The (110) surface of Ba2SrSeO6 (Fm-3m) (11.8 Å film) was studied in hybrid DFT (HSE06), where its ionization potential equals 5.5 eV.

Within DFT (r2SCAN), a neutral La vacancy in NaLa2FeO6 (R-3) (30-atom cell, from the pure elements) is found to have a formation energy of 13.3 eV.